{"formula": "AlN(0001) with 0.75 F per top-layer Al atom", "case": "surface Al atom (bonded to F and 3 N; 1.7 Å below the adsorbate-free surface's top heavy atom; one of 2 alike) beside intact adsorbed MoO2Cl2, coverage 1.00 per nm²", "xc": "r2SCAN ΔSCF on r2SCAN+rVV10 geometries", "remark": "its lab check passed, but had no case like this; the slab has an unscreened polarization field; the slab's own field lowers the top's lines by roughly 0.55 eV against the substrate's; a bond of the surface opens", "core-level Al 2p3/2 binding-energy shift (relative to the substrate's own line) [eV]": -0.53, "initial-state part of the Al 2p3/2 shift (relative to the substrate's own line) [eV]": -0.94}
{"formula": "α-Al2O3 with a hydroxylated (0001) facet carrying terminal OH at 5.1 nm⁻² and bridged OH at 5.1 nm⁻²", "case": "surface Al atom (bonded to 3 O, and to Cl of the adsorbate; 1.7 Å below the adsorbate-free surface's top heavy atom) beside reacted BCl3 (split into BCl2 (on O) and Cl (on Al)), coverage 0.73 per nm²", "xc": "r2SCAN ΔSCF on r2SCAN+rVV10 geometries", "remark": "its lab check passed, but had no case like this; other products may be lower", "core-level Al 2p3/2 binding-energy shift (relative to the substrate's own line) [eV]": -0.01, "initial-state part of the Al 2p3/2 shift (relative to the substrate's own line) [eV]": -0.26, "final-state (screening) part of the Al 2p3/2 shift (relative to the substrate's own line) [eV]": 0.25}